DFT results

## MoCl₅ + HN(CH₃)₂ → Mo(N(CH₃)₂)Cl₄ + HCl (protonolysis, gas phase)
transition-state theory with Eckart tunneling on PW6B95-D3(BJ)//ωB97X-D3(BJ) results
remark: the same calculation in ωB97M-V missed its lab check on rates
log10(k_∞/cm³ molecule⁻¹ s⁻¹) at 100 °C: -17.9
log10(k_∞/cm³ molecule⁻¹ s⁻¹) at 200 °C: -17.3
log10(k_∞/cm³ molecule⁻¹ s⁻¹) at 300 °C: -16.8
log10(k_∞/cm³ molecule⁻¹ s⁻¹) at 400 °C: -16.5

## gas-phase ligand exchange Cu(dmap)2 + SiH2Cl2 → Cu(dmap)Cl + SiH2ClOCH(CH2N(CH3)2)(CH3), dmap: 1-dimethylamino-2-propoxide
transition-state theory with Eckart tunneling on PBE0-D3(BJ)//ωB97X-D3(BJ) results
remark: not checked against measurements; overstated, as the saddle lies below the reactants
log10(k_∞/cm³ molecule⁻¹ s⁻¹) at 100 °C: -10.1
log10(k_∞/cm³ molecule⁻¹ s⁻¹) at 200 °C: -11.3
log10(k_∞/cm³ molecule⁻¹ s⁻¹) at 300 °C: -12.1
log10(k_∞/cm³ molecule⁻¹ s⁻¹) at 400 °C: -12.7

## the gas-phase ligand exchange Rh(CH2CHCH2)(CO)2 + Al(CH3)3 → Rh(CH3)(CO)2 + Al(CH2CHCH2)(CH3)2
transition-state theory with Eckart tunneling on PBE0-D3(BJ)//ωB97X-D3(BJ) results
remark: not checked against measurements; in ωB97M-V at 300 °C it's limited by the products' separation, so only an upper bound
log10(k_∞/cm³ molecule⁻¹ s⁻¹) at 100 °C: -29.1
log10(k_∞/cm³ molecule⁻¹ s⁻¹) at 200 °C: -24.6
log10(k_∞/cm³ molecule⁻¹ s⁻¹) at 300 °C: -21.6
log10(k_∞/cm³ molecule⁻¹ s⁻¹) at 400 °C: -19.5

## abstraction reaction IrCl(CO)₃ + H → Ir(CO)₃ + HCl in the gas phase
transition-state theory with Eckart tunneling on r²SCAN-D4//ωB97X-D3(BJ) results
remark: not checked against measurements; overstated, as the saddle lies below the reactants; strong spin-orbit coupling is left out
log10(k_∞/cm³ molecule⁻¹ s⁻¹) at 100 °C: -8.7
log10(k_∞/cm³ molecule⁻¹ s⁻¹) at 200 °C: -8.6
log10(k_∞/cm³ molecule⁻¹ s⁻¹) at 300 °C: -8.6
log10(k_∞/cm³ molecule⁻¹ s⁻¹) at 400 °C: -8.5

## gas-phase HCl activation by RhCl₃ through oxidative addition to yield RhHCl₄
transition-state theory with Eckart tunneling on r²SCAN-D4//ωB97X-D3(BJ) results
remark: the same calculation in ωB97M-V missed its lab check on rates; a ground state's spin is unsure; needs a change of spin, so may be far slower; may be far slower at low pressure; a path in another spin may be far faster
base-10 logarithm of the bimolecular rate constant in cm³ molecule⁻¹ s⁻¹ for the triplet path at 100 °C in the high-pressure limit: -20.7
base-10 logarithm of the bimolecular rate constant in cm³ molecule⁻¹ s⁻¹ for the triplet path at 200 °C in the high-pressure limit: -18.9
base-10 logarithm of the bimolecular rate constant in cm³ molecule⁻¹ s⁻¹ for the triplet path at 300 °C in the high-pressure limit: -17.7
base-10 logarithm of the bimolecular rate constant in cm³ molecule⁻¹ s⁻¹ for the triplet path at 400 °C in the high-pressure limit: -16.8

## the gas-phase ligand exchange SiCl4 + SiH(CH3)3 → SiHCl3 + SiCl(CH3)3
transition-state theory with Eckart tunneling on ωB97M-V//ωB97X-D3(BJ) results
remark: not checked against measurements
log10(k_∞/cm³ molecule⁻¹ s⁻¹) at 100 °C: -37.7
log10(k_∞/cm³ molecule⁻¹ s⁻¹) at 200 °C: -32.7
log10(k_∞/cm³ molecule⁻¹ s⁻¹) at 300 °C: -29.4
log10(k_∞/cm³ molecule⁻¹ s⁻¹) at 400 °C: -27.1

## gas-phase reaction MoOF4 + Si(OH)(OSiH3)3 → MoO(OSi(OSiH3)3)F3 + HF, second reactant: a molecular model of a lone silanol; surface modeled: silica
transition-state theory with Eckart tunneling on PW6B95-D3(BJ)//ωB97X-D3(BJ) results
remark: not checked against measurements
log10(k_∞/cm³ molecule⁻¹ s⁻¹) at 100 °C: -17.5
log10(k_∞/cm³ molecule⁻¹ s⁻¹) at 200 °C: -17.3
log10(k_∞/cm³ molecule⁻¹ s⁻¹) at 300 °C: -17.2
log10(k_∞/cm³ molecule⁻¹ s⁻¹) at 400 °C: -17.0

## ligand redistribution SiH₃N(CH₃)₂(g) + Al(CH₃)₂Cl(g) → SiH₂ClN(CH₃)₂(g) + AlH(CH₃)₂(g)
transition-state theory with Eckart tunneling on CCSD(T)//ωB97X-D3(BJ) results
remark: not checked against measurements
log10(k_∞/cm³ molecule⁻¹ s⁻¹) at 100 °C: -22.9
log10(k_∞/cm³ molecule⁻¹ s⁻¹) at 200 °C: -21.4
log10(k_∞/cm³ molecule⁻¹ s⁻¹) at 300 °C: -20.4
log10(k_∞/cm³ molecule⁻¹ s⁻¹) at 400 °C: -19.7

## reaction of SiHCl₃ with Si₂H₆ to form SiH₃SiHCl₂ and SiH₃Cl in the gas phase
transition-state theory with Eckart tunneling on r²SCAN-D4//ωB97X-D3(BJ) results
remark: not checked against measurements
log10(k_∞/cm³ molecule⁻¹ s⁻¹) at 100 °C: -47.2
log10(k_∞/cm³ molecule⁻¹ s⁻¹) at 200 °C: -40.3
log10(k_∞/cm³ molecule⁻¹ s⁻¹) at 300 °C: -35.7
log10(k_∞/cm³ molecule⁻¹ s⁻¹) at 400 °C: -32.5

## abstraction reaction MoI₄ + H → MoI₃ + HI in the gas phase
transition-state theory with Eckart tunneling on PBE0-D3(BJ)//ωB97X-D3(BJ) results
remark: not checked against measurements; in ωB97M-V at 300 °C it's limited by collisions, so only an upper bound; a lower saddle may exist; overstated, as the saddle lies below the reactants
log10(k_∞/cm³ molecule⁻¹ s⁻¹) at 100 °C: -8.7
log10(k_∞/cm³ molecule⁻¹ s⁻¹) at 200 °C: -8.6
log10(k_∞/cm³ molecule⁻¹ s⁻¹) at 300 °C: -8.6
log10(k_∞/cm³ molecule⁻¹ s⁻¹) at 400 °C: -8.5

## gas-phase protolysis MoOCl4 + HN(CH3)2 → MoO(N(CH3)2)Cl3 + HCl
transition-state theory with Eckart tunneling on CCSD(T)//ωB97X-D3(BJ) results
remark: the same calculation in ωB97M-V missed its lab check on rates; its basis overbinds saddles with such heavy atoms, so the barrier is probably too low
log10(k_∞/cm³ molecule⁻¹ s⁻¹) at 100 °C: -17.4
log10(k_∞/cm³ molecule⁻¹ s⁻¹) at 200 °C: -16.9
log10(k_∞/cm³ molecule⁻¹ s⁻¹) at 300 °C: -16.4
log10(k_∞/cm³ molecule⁻¹ s⁻¹) at 400 °C: -16.1

## the gas-phase protolysis Al(CH3)2Cl + N2H4 → Al(NH2NH)(CH3)Cl + CH4
transition-state theory with Eckart tunneling on r²SCAN-D4//ωB97X-D3(BJ) results
remark: the same calculation in ωB97M-V missed its lab check on rates
log10(k_∞/cm³ molecule⁻¹ s⁻¹) at 100 °C: -14.4
log10(k_∞/cm³ molecule⁻¹ s⁻¹) at 200 °C: -14.4
log10(k_∞/cm³ molecule⁻¹ s⁻¹) at 300 °C: -14.3
log10(k_∞/cm³ molecule⁻¹ s⁻¹) at 400 °C: -14.3